## InGaZnO4 (amorphous, low density, 4.75 g/cm³), O atom (bonded to 2 In and 1 Ga; 2.81 Å from the defect) at an O vacancy (charge +2; the missing O was bonded to 1 In and 2 Ga; nearest metals Ga at 1.9 Å, Ga at 2.0 Å, In at 2.4 Å, Ga at 3.3 Å and Ga at 3.5 Å)
LAK on r2SCAN geometries results
remark: such values missed their lab check; a learned potential made the glass
quadrupole coupling C_Q of ¹⁷O: 4.94 MHz

## a-In–Ga–Zn–O with cation ratio In:Ga:Zn = 2:1:1, O atom (bonded to 2 In and 1 Ga; 2.81 Å from the defect) at interstitial H (charge +1; as a hydroxyl; nearest metals Zn at 2.5 Å, In at 2.5 Å, In at 2.6 Å, Ga at 2.7 Å and In at 3.1 Å)
LAK on r2SCAN geometries results
remark: such values missed their lab check; a learned potential made the glass
quadrupole coupling C_Q of ¹⁷O: 5.42 MHz

## a-In–Ga–Zn–O with cation ratio In:Ga:Zn = 10:1:1, O atom (bonded to 2 In and 1 Zn; 3.22 Å from the defect) at an O vacancy holding one H (charge +1; as H on metal; the missing O was bonded to 3 In; nearest metals In at 1.8 Å, In at 2.2 Å, In at 2.3 Å, In at 3.2 Å and In at 3.6 Å)
r²SCAN results
remark: such values missed their lab check; a learned potential made the glass
quadrupole coupling C_Q of ¹⁷O: 4.23 MHz
field-gradient asymmetry η: 0.73

## a-In–Ga–Zn–O with cation ratio In:Ga:Zn = 3:1:2, O atom (bonded to 3 In and 1 Zn; 3.65 Å from the defect) at an O vacancy (charge +2; the missing O was bonded to 3 In and 1 Zn; nearest metals In at 2.4 Å, In at 2.4 Å, In at 2.4 Å, Zn at 2.9 Å and In at 3.2 Å)
HSE06 on r2SCAN geometries results
remark: such values missed their lab check; a learned potential made the glass
quadrupole coupling C_Q of ¹⁷O: 3.04 MHz

## a-In–Ga–Zn–O with cation ratio In:Ga:Zn = 1:1:4, O atom (bonded to 4 Zn; 3.74 Å from the defect) at interstitial H (charge +1; as a hydroxyl; nearest metals Zn at 2.3 Å, Zn at 2.4 Å, Zn at 2.4 Å, Zn at 2.6 Å and Zn at 2.7 Å)
HSE06 on r2SCAN geometries results
remark: such values missed their lab check; a learned potential made the glass; includes a lasting rearrangement of the glass
quadrupole coupling C_Q of ¹⁷O: -2.19 MHz

## amorphous In-Ga-Zn oxide (In:Ga:Zn = 4:1:1), O atom (bonded to 4 In; 3.05 Å from the defect) at an O vacancy holding two H (charge 0; as two H on metals; the missing O was bonded to 3 In and 1 Zn; nearest metals In at 2.1 Å, In at 2.1 Å, In at 2.1 Å, In at 3.3 Å and In at 3.8 Å)
LAK on r2SCAN geometries results
remark: such values missed their lab check; a learned potential made the glass; includes a lasting rearrangement of the glass
quadrupole coupling C_Q of ¹⁷O: -1.36 MHz

## a-In–Ga–Zn–O with cation ratio In:Ga:Zn = 1:1:2, O atom (bonded to 3 Ga; 3.13 Å from the defect) at interstitial H (charge -1; as H on metal; nearest metals Zn at 1.7 Å, In at 1.9 Å, Zn at 2.3 Å, Zn at 2.9 Å and Ga at 3.1 Å)
r²SCAN results
remark: such values missed their lab check; a learned potential made the glass; usually not the lowest form at this charge; includes a lasting rearrangement of the glass
quadrupole coupling C_Q of ¹⁷O: 5.50 MHz
field-gradient asymmetry η: 0.61

## non-crystalline In-Zn oxide of metal composition In:Zn = 1:3, O atom (bonded to 1 In and 3 Zn at 1.95 to 2.09 Å), pristine structure from quench run 3
r²SCAN results
remark: such values missed their lab check; a learned potential made the glass
quadrupole coupling C_Q of ¹⁷O: 1.92 MHz
field-gradient asymmetry η: 0.52

## a-In–Ga–Zn–O with cation ratio In:Ga:Zn = 1:4:1, O atom (bonded to 1 In and 2 Ga at 1.82 to 2.14 Å), pristine structure from quench run 1
r²SCAN results
remark: such values missed their lab check; a learned potential made the glass
quadrupole coupling C_Q of ¹⁷O: 5.58 MHz
field-gradient asymmetry η: 0.47

## amorphous Ga2O3, O atom (bonded to 3 Ga; 3.83 Å from the defect) at an O vacancy (charge +2; the missing O was bonded to 4 Ga; nearest metals Ga at 2.1 Å, Ga at 2.2 Å, Ga at 2.3 Å, Ga at 2.4 Å and Ga at 3.3 Å)
LAK on r2SCAN geometries results
remark: such values missed their lab check; a learned potential made the glass
quadrupole coupling C_Q of ¹⁷O: 5.18 MHz

## a-In–Ga–Zn–O with cation ratio In:Ga:Zn = 3:1:1, O atom (bonded to 3 In; 2.71 Å from the defect) at interstitial H (charge -1; as H on metal; nearest metals In at 1.8 Å, In at 2.2 Å, Ga at 2.6 Å, In at 2.8 Å and In at 3.4 Å)
LAK on r2SCAN geometries results
remark: such values missed their lab check; a learned potential made the glass; usually not the lowest form at this charge; includes a lasting rearrangement of the glass
quadrupole coupling C_Q of ¹⁷O: 3.31 MHz

## a-In–Ga–Zn–O with cation ratio In:Ga:Zn = 1:3:2, O atom (bonded to 1 In, 1 Ga and 1 Zn; 2.77 Å from the defect) at an O vacancy holding one H (charge -1; as H on metal; the missing O was bonded to 1 Ga and 3 Zn; nearest metals Ga at 1.6 Å, Zn at 1.6 Å, Ga at 2.0 Å, Ga at 3.2 Å and Ga at 3.3 Å)
LAK on r2SCAN geometries results
remark: such values missed their lab check; a learned potential made the glass; it may ionize in a larger cell; metals trap two of the electrons, and in HSE06 such forms are almost never as stable as charge +1
quadrupole coupling C_Q of ¹⁷O: 3.63 MHz

## a-In–Ga–Zn–O with cation ratio In:Ga:Zn = 1:2:1, O atom (bonded to 1 In, 1 Ga and 1 Zn at 1.85 to 2.09 Å), pristine structure from quench run 2
r²SCAN results
remark: such values missed their lab check; a learned potential made the glass
quadrupole coupling C_Q of ¹⁷O: 5.07 MHz
field-gradient asymmetry η: 0.54

## a-In–Ga–Zn–O with cation ratio In:Ga:Zn = 2:2:1, O atom (bonded to 1 In and 2 Ga at 1.82 to 2.12 Å), pristine structure from quench run 5
r2SCAN with semicore states results
remark: such values missed their lab check; a learned potential made the glass
quadrupole coupling C_Q of ¹⁷O: 4.46 MHz

## a-In–Ga–Zn–O with cation ratio In:Ga:Zn = 4:2:3, O atom (bonded to 3 In and 1 Zn; 3.41 Å from the defect) at an O vacancy holding two H (charge 0; as two H on metals; the missing O was bonded to 4 In; nearest metals In at 2.1 Å, In at 2.2 Å, In at 2.6 Å, In at 2.6 Å and In at 3.3 Å)
r²SCAN results
remark: such values missed their lab check; a learned potential made the glass; the sign means little, as η is near 1
quadrupole coupling C_Q of ¹⁷O: 2.25 MHz
field-gradient asymmetry η: 0.93

## a-In–Ga–Zn–O with cation ratio In:Ga:Zn = 1:3:6, O atom (bonded to 1 Ga and 2 Zn at 1.81 to 1.89 Å), pristine structure from quench run 4
r²SCAN results
remark: such values missed their lab check; a learned potential made the glass
quadrupole coupling C_Q of ¹⁷O: 4.98 MHz
field-gradient asymmetry η: 0.59